Calculated properties

Within HISS, the Sn_Ga-V_Ga complex in InGaZnO4 (indium gallium zinc oxide) [#10] (no cation disorder, net spin moment per supercell 2 μB in charge state 0 and 1 μB in charge state -1) (remark: one charge is never the lowest (negative U); the spin is unsure; from an extrapolated curve; such barriers missed their lab check, and real ones can be far lower) is found to have a classical hole trapping barrier from configuration-coordinate potential energy curves, defect charge -1 before capture of 0.08 eV.
Within HSE06 hybrid DFT, the C_Si-C_Si complex in β-trisilicon tetranitride [#176] (total spin moment of 1 μB in the -1 charge state and 0 μB in the -2 charge state, with a metastable structure in the -2 charge state) (remark: one charge is never the lowest (negative U); such barriers missed their lab check, and real ones can be far lower) is found to have a classical electron-capture energy barrier from the crossing of the configuration-coordinate curves, initial charge -1 of 0.13 eV and a Marcus activation energy for electron capture by the defect in charge state -1 of 0.03 eV.
Within HSE06 hybrid DFT, the point defect Al_N in wurtzite aluminium nitride (spin state with total moment 2 μB for defect charge +2 and 3 μB for defect charge +1) (remark: such barriers missed their lab check, and real ones can be far lower) is found to have a classical electron-capture energy barrier from the crossing of the configuration-coordinate curves, initial charge +2 of 1.33 eV, a Marcus activation energy for electron capture by the defect in charge state +2 of 0.55 eV and a nonradiative hole capture barrier in the Marcus approximation, charge state +1 before capture of 0.50 eV.
Within DD-r²SCAN, Ca on Sn's site in rutile SnO2 [P42/mnm] (net spin 2 μB at charge +2 and 3 μB at charge +1, in a metastable form at charge +2) (remark: may be a broken-symmetry spin state; the spin is unsure; from an extrapolated curve; such barriers missed their lab check, and real ones can be far lower) is found to have a classical hole trapping barrier from configuration-coordinate potential energy curves, defect charge +1 before capture of 0.08 eV and a nonradiative hole capture barrier in the Marcus approximation, charge state +1 before capture of 0.09 eV.
Within DD-r²SCAN, the point defect Au_Ga in cubic gallium(III) arsenide (spin state with total moment 3 μB for defect charge +1 and 2 μB for defect charge 0) (remark: the spin is unsure; such barriers missed their lab check, and real ones can be far lower) is found to have a classical hole trapping barrier from configuration-coordinate potential energy curves, defect charge 0 before capture of 0.03 eV and a nonradiative hole capture barrier in the Marcus approximation, charge state 0 before capture of 0.03 eV.
Within r2SCAN meta-GGA, the point defect Fe_Ti in rutile (titania) (spin state with total moment 5 μB for defect charge -1 and 4 μB for defect charge -2) (remark: depends on the cell's size; the host also self-traps holes; such barriers missed their lab check, and real ones can be far lower) is found to have a classical hole trapping barrier from configuration-coordinate potential energy curves, defect charge -2 before capture of 0.65 eV.
Within HSE06 hybrid DFT, the Na_Zn-V_O complex in wurtzite zinc(II) oxide (spin state with total moment 0 μB for defect charge +1 and 1 μB for defect charge 0) (remark: one charge is never the lowest (negative U); from an extrapolated curve; such barriers missed their lab check, and real ones can be far lower) is found to have a classical electron-capture energy barrier from the crossing of the configuration-coordinate curves, initial charge +1 of 0.19 eV, a Marcus activation energy for electron capture by the defect in charge state +1 of 0.20 eV and a nonradiative hole capture barrier in the Marcus approximation, charge state 0 before capture of 0.34 eV.
Within HISS, the point defect F_O in theta-aluminium oxide (3-fold Al-coordinated O site, mean distance 1.79 Å, total magnetic moment 0 μB for q = +1 and 1 μB for q = 0, metastable configuration for q = +1) (remark: one charge is never the lowest (negative U); such barriers missed their lab check, and real ones can be far lower) is found to have a classical hole trapping barrier from configuration-coordinate potential energy curves, defect charge 0 before capture of 2.04 eV.
Within HSE06 hybrid DFT, the point defect Ag_Hf in ordered Hf0.5Zr0.5O2 [#7] (spin state with total moment 1 μB for defect charge -2 and 0 μB for defect charge -3) (remark: such barriers missed their lab check, and real ones can be far lower) is found to have a classical electron-capture energy barrier from the crossing of the configuration-coordinate curves, initial charge -2 of 0.73 eV and a Marcus activation energy for electron capture by the defect in charge state -2 of 0.74 eV.
The point defect Cu_Si in zinc-blende Si0.5Ge0.5 (chemically ordered alloy, total spin moment of 0 μ_B in the -1 charge state and 1 μ_B in the -2 charge state) was studied in HSE06 hybrid DFT (remark: the spin is unsure; such barriers missed their lab check, and real ones can be far lower), where its classical electron-capture energy barrier from the crossing of the configuration-coordinate curves, initial charge -1 equals 0.31 eV, its Marcus activation energy for electron capture by the defect in charge state -1 equals 0.28 eV and its nonradiative hole capture barrier in the Marcus approximation, charge state -2 before capture equals 1.15 eV.
Within HISS, the point defect Te_O in cubic indium sesquioxide (total spin moment of 0 μB in the +6 charge state and 1 μB in the +5 charge state, with a metastable structure in the +6 charge state) (remark: it has rearranged away from the named sites; a lower state was found; one charge is never the lowest (negative U); an unsure charge correction; one vibration describes it poorly; from an extrapolated curve; such barriers missed their lab check, and real ones can be far lower) is found to have a classical electron-capture energy barrier from the crossing of the configuration-coordinate curves, initial charge +6 of 0.10 eV and a Marcus activation energy for electron capture by the defect in charge state +6 of 0.02 eV.
Within DD-r²SCAN, the point defect Ir_Zr in monoclinic zirconium oxide (spin state with total moment 4 μB for defect charge +3 and 3 μB for defect charge +2) (remark: the spin is unsure; the host also self-traps holes; from an extrapolated curve; such barriers missed their lab check, and real ones can be far lower) is found to have a classical hole trapping barrier from configuration-coordinate potential energy curves, defect charge +2 before capture of 0.05 eV and a nonradiative hole capture barrier in the Marcus approximation, charge state +2 before capture of 0.05 eV.